Computed values

* cubic RuRa2LiO6 in Fm-3m, cubic: HSE06 hybrid DFT computed band gap 0.3 eV
* CBr3F in Pnma: HSE06 hybrid DFT computed band gap 4.6 eV
* triclinic C10H12I2N2 in P-1, triclinic: HSE06 hybrid DFT computed band gap 3.3 eV
* Sr8V6O19 in C2: HSE06 hybrid DFT computed band gap 1.3 eV